[r2SCAN + a Boltzmann size-effect model] Li2MgIn (Fm-3m), (111) top surface, current in that plane and perpendicular to [10-1], single crystal with fully diffuse surfaces (remark: not checked against measurements; its bulk resistivity comes from a calculation that missed its lab check): 295 K resistivity of a 5 nm-thick film = 21.8 μΩ·cm, 295 K resistivity of a 10 nm-thick film = 15.4 μΩ·cm, 295 K resistivity of a 20 nm-thick film = 11.9 μΩ·cm
[r2SCAN + a Boltzmann size-effect model] cubic PtAg3 (Pm-3m, #221), J ⟂ [001] within the (110) surface plane, single crystal, Fuchs-Sondheimer-type diffuse surfaces with p = 0 (remark: not checked against measurements; its bulk resistivity comes from a calculation that missed its lab check): 295 K resistivity of a 5 nm-thick film = 15.8 μΩ·cm, 295 K resistivity of a 10 nm-thick film = 9.37 μΩ·cm, 295 K resistivity of a 20 nm-thick film = 5.96 μΩ·cm
[r2SCAN + a Boltzmann size-effect model] tetragonal LuPd2Si2 (I4/mmm, #139), single-crystalline, (001) top surface, I ∥ [100], specularity parameter p = 0 at all surfaces (remark: not checked against measurements; its bulk resistivity comes from a calculation that missed its lab check): 295 K resistivity of a 5 nm-thick film = 38.2 μΩ·cm, 295 K resistivity of a 10 nm-thick film = 31.0 μΩ·cm, 295 K resistivity of a 20 nm-thick film = 26.6 μΩ·cm
[r2SCAN + a Boltzmann size-effect model] CrB-type HfAl, J ⟂ [10-1] within the (101) surface plane, single crystal, Fuchs-Sondheimer-type diffuse surfaces with p = 0 (remark: not checked against measurements; its bulk resistivity comes from a calculation that missed its lab check): 295 K resistivity of a 5 nm-thick film = 69.2 μΩ·cm, 295 K resistivity of a 10 nm-thick film = 56.0 μΩ·cm, 295 K resistivity of a 20 nm-thick film = 49.5 μΩ·cm